{"compound": "Co3Ge3NiSi", "space_group": "R3", "system": "-2.4% biaxial strain in the (10-10) plane, other dimensions held", "method": "PBEsol", "N(E) within ~0.2 eV of E_F [states/eV per atom]": 0.404, "strain energy per atom [meV/atom]": 20.19, "mean in-plane stress σ_∥ (positive = tensile) [GPa]": -12.36}
{"compound": "SeTe", "space_group": "P1", "method": "PBEsol+D3(BJ)", "remark": "doubtful: the step to a band edge, which was taken from another method's bands, may not hold here", "calculated direct band gap [eV]": 0.826, "experiment": "Se0.5Te0.5 (alloy, P3121): optical gap 0.75 eV (approximate, nominal composition, optical absorption)"}
{"compound": "Au3Bi2KRb2", "space_group": "R-3m", "method": "r2SCAN+D3(BJ)", "remark": "doubtful: it includes the strain energy of another functional's geometry", "formation enthalpy [eV atom⁻¹]": -0.41}
{"compound": "Pt3Ir2Co5", "space_group": "P3m1", "method": "r2SCAN", "N(E) within ~0.2 eV of E_F [states/eV per atom]": 0.858, "spin polarisation in the vicinity of the Fermi level [%]": -36.85, "largest single-site spin moment (m_max) [μ_B]": 2.135}
{"compound": "C3N2NbTi4", "space_group": "R-3m", "method": "r2SCAN", "formation enthalpy [eV atom⁻¹]": -1.38}
{"compound": "CoCrPPt4", "space_group": "P4/mmm", "method": "PBEsol", "remark": "doubtful", "N(E) within ~0.2 eV of E_F [states/eV per atom]": 1.127, "spin polarisation in the vicinity of the Fermi level [%]": 87.43, "largest single-site spin moment (m_max) [μ_B]": 2.567}
{"compound": "AgN4NaTa2", "space_group": "P1", "system": "at 2 GPa", "method": "PBEsol", "electron band mass [mₑ]": 0.53}
{"compound": "AgNi2Sn", "space_group": "Ama2", "system": "at 4 GPa", "method": "TM", "N(E) within ~0.2 eV of E_F [states/eV per atom]": 0.617}
{"compound": "CLu3P", "space_group": "Cmcm", "method": "r2SCAN", "Debye temperature Θ_D from the average sound velocity [K]": 320.8}
{"compound": "chalcopyrite MgP2Si", "system": "-0.5% uniaxial strain along [100]", "method": "r2SCAN", "harmonic average of the effective mass of holes over crystal directions [mₑ]": 0.371, "optical transition energy (median) [eV]": 5.021, "strain energy per atom [meV/atom]": 0.133, "axial stress under uniaxial loading (tensile positive) [GPa]": -0.400}
{"compound": "CuMo14Nb", "space_group": "Cmmm", "system": "at 4 GPa", "method": "r2SCAN", "N(E) within ~0.4 eV of E_F [states/eV per atom]": 0.620}
{"compound": "Ba2Bi2O5", "space_group": "P21/c", "system": "+1.5% uniaxial strain along [010], other dimensions held", "method": "r2SCAN", "harmonic average of the effective mass of holes over crystal directions [mₑ]": 1.489, "strain energy per atom [meV/atom]": 1.316, "axial stress under uniaxial loading (tensile positive) [GPa]": 1.810}
{"compound": "Ti5MoRu4", "space_group": "P4/mmm", "method": "r2SCAN", "formation enthalpy [eV atom⁻¹]": -0.69}
{"compound": "Ge4Lu3Sc", "space_group": "Cm", "system": "+1% biaxial strain in the (010) plane", "method": "rev-vdW-DF2", "calculated energy band gap [eV]": 0.00}
{"compound": "Al2MgTe4", "space_group": "Ama2", "method": "PBEsol", "V/N [Å³/atom]": 31.9}
{"compound": "CrMn2Pt", "space_group": "Fm-3m", "method": "PBEsol", "remark": "doubtful", "N(E) within ~0.2 eV of E_F [states/eV per atom]": 1.023, "Fermi-surface average of v_F [10⁵ m/s]": 2.248, "spin polarisation in the vicinity of the Fermi level [%]": 27.66, "Hill shear modulus [GPa]": 51.27, "polycrystalline Young's modulus (Hill) [GPa]": 137.1, "elastic constant C11 [GPa]": 161.9}